Q: What does r²SCAN-D4//ωB97X-D3(BJ) give for gaseous MnBr3 (name: manganese tribromide) (remark: not checked against measurements; this method's vertical and adiabatic electronic energies are in an impossible order, so at least one is poor)?
A: The vertical ionization energy is 9.75 eV and the first adiabatic ionization energy (cation relaxes to a rearranged structure) is 9.96 eV.